DFT results

amorphous InGaZnO4 (cooled at 270 K/ps), O atom (bonded to 1 In, 1 Ga and 2 Zn; 3.61 Å from the defect) at interstitial H (charge +1; as a hydroxyl; nearest metals Ga at 2.5 Å, Ga at 2.6 Å, Ga at 2.7 Å, In at 2.8 Å and Zn at 2.8 Å); LAK on r²SCAN geometries (remark: such values missed their lab check; a learned potential made the glass); nuclear quadrupole coupling constant C_Q of ¹⁷O 2.11 MHz
amorphous indium gallium zinc oxide with an atomic ratio of In:Ga:Zn = 2:2:1, O atom (bonded to 2 In and 1 Ga at 1.94 to 2.14 Å), defect-free, quenched sample 4; DFT (r2SCAN) (remark: such values missed their lab check; a learned potential made the glass); nuclear quadrupole coupling constant C_Q of ¹⁷O 4.82 MHz; EFG tensor asymmetry 0.87
amorphous In-Ga mixed oxide with a molar In-to-Ga ratio of 1:1, O atom (bonded to 2 In and 2 Ga at 1.83 to 2.47 Å), defect-free, quenched sample 1; r²SCAN with semicore states (remark: such values missed their lab check; a learned potential made the glass); nuclear quadrupole coupling constant C_Q of ¹⁷O 4.02 MHz
amorphous In-Zn mixed oxide with a molar In-to-Zn ratio of 1:5, O atom (bonded to 2 In and 2 Zn; 3.01 Å from the defect) at an O vacancy holding two H (charge 0; as two H on metals; the missing O was bonded to 3 In; nearest metals In at 2.0 Å, In at 2.3 Å, In at 2.8 Å, Zn at 3.5 Å and Zn at 3.6 Å); DFT (r2SCAN) (remark: such values missed their lab check; a learned potential made the glass); nuclear quadrupole coupling constant C_Q of ¹⁷O 1.03 MHz; EFG tensor asymmetry 0.87